Simulation summary

Q: What does r2SCAN+D4 give for a neutral vacant silicon site (Va_Si) in β-silicon nitride [#176] (28-atom cell)?
A: The net spin moment of the cell is 4 μB and the largest spin moment on one atom is 0.695 μB.